DFT results

- ZnInGaO4 (Cmcm), (010) surface, ending in 2 O over ZnGa: r²SCAN energy of filled surface states above the top of the valence band 0.76 eV, directionally averaged tensile surface stress 0.3 N/m
- orthorhombic ZnBeSe2(010) surface (Pmc21), Se-terminated, with Be beneath: r²SCAN energy of filled surface states above the top of the valence band 0.11 eV, directionally averaged tensile surface stress 0.3 N/m
- paralstonite BaCa(CO3)2(0001) surface, terminated by half a layer of Ca, with CO3 beneath: r²SCAN energy of filled surface states above the top of the valence band 0.46 eV, directionally averaged tensile surface stress 0.1 N/m
- orthorhombic Mg3Nb2O8(001) surface (Cmce), terminated by half a layer of Mg2O2, with O, Nb, MgO4, Nb, O and Mg2O2 beneath: r²SCAN energy of filled surface states above the top of the valence band 0.11 eV, energy of the lowest unoccupied surface state below the CBM 0.42 eV, directionally averaged tensile surface stress 1.7 N/m
- alpha-Cu(IO3)2(100) surface, O-terminated, with O and O beneath: r²SCAN energy of filled surface states above the top of the valence band 0.13 eV, energy of the lowest unoccupied surface state below the CBM 0.29 eV, directionally averaged tensile surface stress 0.2 N/m
- α-CsHF2(112) surface (I4/mcm), F-terminated, with Cs2H2F2 beneath: r²SCAN energy of filled surface states above the top of the valence band 0.15 eV, directionally averaged tensile surface stress 0.1 N/m
- cubic NaCaIrH6(110) surface (F-43m), terminated by 2 H, with NaCaIrH2 beneath: r²SCAN energy of filled surface states above the top of the valence band 0.52 eV, directionally averaged tensile surface stress 0.0 N/m
- monoclinic Ba2TiO4(011) surface, O-terminated, with O and Ba beneath: r²SCAN energy of filled surface states above the top of the valence band 0.46 eV, energy of the lowest unoccupied surface state below the CBM 1.07 eV, directionally averaged tensile surface stress 0.1 N/m
- Sn5Se4 (P21/c), (001) surface, ending in Sn over Se: r²SCAN+rVV10 energy of filled surface states above the top of the valence band 0.13 eV, directionally averaged tensile surface stress 0.0 N/m
- orthorhombic Sr7GeN6(101) surface (Pbcn), Sr-terminated, with Sr and SrN beneath: r²SCAN energy of filled surface states above the top of the valence band 0.15 eV, energy of the lowest unoccupied surface state below the CBM 0.78 eV, directionally averaged tensile surface stress 1.1 N/m
- tetragonal AgCu2TaS4(101) surface (P-42m), terminated by half a layer of AgCu, with S beneath: r²SCAN energy of filled surface states above the top of the valence band 0.14 eV, directionally averaged tensile surface stress -0.1 N/m
- orthorhombic RbLi6(BO3)2F(100) surface (Pnma), Li4O2-terminated, with F beneath: r²SCAN energy of filled surface states above the top of the valence band 0.27 eV, directionally averaged tensile surface stress 0.0 N/m
- trigonal CaSnTeO6(10-10) surface (P-31c), terminated by Sn (out of SnTe), with 2 O, 2 O, Te (out of SnTe) and 2 O beneath: r²SCAN energy of filled surface states above the top of the valence band 1.00 eV, energy of the lowest unoccupied surface state below the CBM 2.26 eV, directionally averaged tensile surface stress -0.6 N/m
- monoclinic Y2MgHfO6(10-1) surface (P21/c), terminated by 2 O, with O beneath: r²SCAN energy of filled surface states above the top of the valence band 0.41 eV, energy of the lowest unoccupied surface state below the CBM 0.94 eV, directionally averaged tensile surface stress 2.1 N/m
- rock salt CsH(111) surface (Fm-3m), terminated by half a layer of H, with Cs beneath: r²SCAN+rVV10 energy of filled surface states above the top of the valence band 0.45 eV, directionally averaged tensile surface stress -0.3 N/m
- tetragonal ScIn(AsO4)2(100) surface (I-4m2), terminated by 2 O, with ScInAs2O4 beneath: r²SCAN energy of filled surface states above the top of the valence band 0.36 eV, directionally averaged tensile surface stress 2.1 N/m
- monoclinic LiLa2SbO6(010) surface (P21/c), O-terminated, with O and La beneath: r²SCAN energy of filled surface states above the top of the valence band 0.51 eV, energy of the lowest unoccupied surface state below the CBM 1.46 eV, directionally averaged tensile surface stress 0.4 N/m
- monoclinic LiBrO4·H2O(101) surface (C2/c), terminated by half a layer of O, with half a layer of O and H beneath: r²SCAN energy of filled surface states above the top of the valence band 0.37 eV, directionally averaged tensile surface stress 0.4 N/m
- orthorhombic MgSnN2(100) surface, MgSnN2-terminated, with MgSnN2 beneath: r²SCAN energy of filled surface states above the top of the valence band 0.74 eV, energy of the lowest unoccupied surface state below the CBM 0.33 eV, directionally averaged tensile surface stress -1.3 N/m
- double perovskite Ba2MnMoO6 (Fm-3m), (111) surface, ending in half a plane of Mn over BaO3: r²SCAN+U energy of filled surface states above the top of the valence band 0.17 eV, energy of the lowest unoccupied surface state below the CBM 0.12 eV, directionally averaged tensile surface stress -0.1 N/m
- BaCo(SeO3)2 (Pnma), (101) surface, ending in Co over O, 2 O and Se: r²SCAN+U energy of filled surface states above the top of the valence band 0.18 eV, energy of the lowest unoccupied surface state below the CBM 0.18 eV, directionally averaged tensile surface stress 0.4 N/m
- rhombohedral BaGeF6(01-12) surface (R-3m), F-terminated, with 2 F beneath: r²SCAN energy of filled surface states above the top of the valence band 0.46 eV, directionally averaged tensile surface stress 0.9 N/m
- alpha-KErW2O8(021) surface, terminated by O (out of 3 O), with O, K, 2 O (out of 3 O) and W2O beneath: r²SCAN (remark: 4f levels left out) energy of filled surface states above the top of the valence band 0.73 eV, directionally averaged tensile surface stress 0.6 N/m
- trigonal NaCaAlF6(10-10) surface (P321), F-terminated, with F, F and Ca beneath: r²SCAN energy of filled surface states above the top of the valence band 1.43 eV, directionally averaged tensile surface stress -0.1 N/m
- orthorhombic C2H3ClCuN(001) surface (Pnma), CuH-terminated, with N beneath: r²SCAN+rVV10 energy of filled surface states above the top of the valence band 0.25 eV, directionally averaged tensile surface stress 0.0 N/m
- CaCo(CO3)2 (R-3), (0001) surface, ending in half a plane of Co over CO3: r²SCAN+U energy of filled surface states above the top of the valence band 0.23 eV, energy of the lowest unoccupied surface state below the CBM 0.35 eV, directionally averaged tensile surface stress 0.0 N/m
- rhombohedral La2FeAlO6(11-20) surface (R-3), O-terminated, with O and O beneath: r²SCAN+U energy of filled surface states above the top of the valence band 0.20 eV, directionally averaged tensile surface stress 1.5 N/m
- orthorhombic Pb6CdTeO10(011) surface (C2221), terminated by O (out of CdO), with 2 Pb (out of Pb2O2), 2 O (out of Pb2O2), PbO, Cd (out of CdO) and O beneath: r²SCAN energy of filled surface states above the top of the valence band 0.11 eV, directionally averaged tensile surface stress 0.3 N/m
- monoclinic BaMo2O2(P2O7)2(10-2) surface (P21/c), terminated by O (out of 3 O), with 2 O (out of 3 O) and P beneath: r²SCAN+U energy of filled surface states above the top of the valence band 0.60 eV, directionally averaged tensile surface stress -0.3 N/m
- monoclinic HgCdO2(11-1) surface (C2/m), O-terminated, with HgCd beneath: r²SCAN energy of filled surface states above the top of the valence band 0.20 eV, directionally averaged tensile surface stress 0.5 N/m
- trigonal Ca3Fe3SbSi2O14(10-10) surface (P321), O-terminated, with Ca beneath: r²SCAN+U energy of filled surface states above the top of the valence band 1.03 eV, directionally averaged tensile surface stress -0.7 N/m
- rhombohedral ZnRhF6(0001) surface (R-3), terminated by half a layer of Zn, with 3 F beneath: r²SCAN energy of filled surface states above the top of the valence band 0.12 eV, directionally averaged tensile surface stress -1.1 N/m